Simulation summary

1. La1 O8 Ta2 Y1 (C2, #5), neutral missing Ta atom (v_Ta) (site 1 of 2), cell size N_atoms = 24: PBEsol mean outward shift of the defect site's first shell of neighbours 0.276 Å, largest shift of a host atom 0.406 Å
2. Al2 Ir1 Pt1 (P4/mmm, #123): PBE density of states within about 0.2 eV of the Fermi level 0.239 states/eV per atom, mean Fermi velocity 8.651 10⁵ m/s
3. 1T-hafnium disulfide, ultrathin sheet, number of layers: 2: MS2 electron affinity 5.23 eV
4. S3 Se1 Zn4 (P3m1, #156): PBEsol formation energy -0.77 eV per atom
5. Al2 In4 N3 P3 (Cm, #8): PBE density of states within about 0.4 eV of the Fermi level 0.107 states/eV per atom, energy of mixing from Al2NP and In2NP in the P3m1 structure -10.60 meV/atom
6. β-gallium telluride, ultrathin sheet, number of layers: 4: PBE+D3(BJ) electron affinity 4.22 eV
7. tr3-calcium disilicide: vdW-DF density of states within about 0.2 eV of the Fermi level 0.225 states/eV per atom, mean Fermi velocity 3.944 10⁵ m/s
8. Au1 W3 (Fm-3m, #225): EAM (force field) volume 17.0 Å³ per atom
9. Cu2O (Pn-3m), neutral O interstitial, 24-atom cell: r2SCAN net spin moment of the cell 2 μB, largest spin moment on one atom 0.396 μB
10. Al2 As6 Ga5 P1 (R3m, #160), neutral P interstitial (P_i), cell size N_atoms = 42: r2SCAN theoretical gap between filled and empty levels 0.000 eV
11. Bi2 Ge1 Te4, As at the Te position (As_Te) (next to 3 Bi) in a sheet, site fraction 1/16: r2SCAN (remark: doubtful) net spin moment of the cell 0.333 μB, largest spin moment on one atom 0.035 μB
12. C6 Hf5 Nb1 (P-3m1, #164), neutral missing Hf atom (v_Hf) (site 3 of 3), cell size N_atoms = 48: r2SCAN density of states within about 0.4 eV of the Fermi level 0.195 states/eV per atom